Formula & Case & Functional & Remark & Bader charge on Ti in the ground state [e] & net Bader charge of the core-ionized titanium atom, core-hole charge included [e] \\
\hline
OH-terminated anatase TiO$_2$(001) (4.7 terminal OH nm⁻²) & surface Ti atom (bonded to 4 O, and to O of the adsorbate; 1.6 Å below the adsorbate-free surface's top heavy atom) beside intact adsorbed butanal, at a coverage of 0.78/nm² & r²SCAN on r²SCAN+rVV10 geometries & the real surface's full reconstruction is left out; at best metastable, as a reacted form is lower; a bond of the surface opens & 2.28 & 2.08 \\